Task: estimate the r2SCAN+rVV10 result for amorphous germanium-arsenic-antimony-selenium (21 at.% Ge, 19 at.% As, 22 at.% Sb and 38 at.% Se) (remark: a learned potential made the glass).
Answer: material density 5.025 g cm⁻³, Young's modulus 26.2 GPa, average number of nearest neighbors per atom 2.87, average distance between bonded atoms 2.551 Å and ΔE_f -0.0613 eV atom⁻¹